Calculated properties

| compound | system | functional | remark | fraction of holes in layer 1 from the bottom at p = 3×10¹³ cm⁻² | fraction of holes in layer 2 from the bottom at p = 3×10¹³ cm⁻² | fraction of holes in layer 3 from the bottom at p = 3×10¹³ cm⁻² | fraction of holes in layer 1 from the bottom at p = 1×10¹³ cm⁻² | fraction of holes in layer 2 from the bottom at p = 1×10¹³ cm⁻² | fraction of holes in layer 3 from the bottom at p = 1×10¹³ cm⁻² |
|---|---|---|---|---|---|---|---|---|---|
| 3-layer stack of BN in Ab Ca Ab stacking | notation starts at the bottom, capitals mark anions, charge added by symmetric dual gating, carriers thermalized at 300 K, structure kept fixed | rev-vdW-DF2 with spin-orbit coupling | not checked against measurements | 0.31 | 0.39 | 0.31 | 0.20 | 0.61 | 0.20 |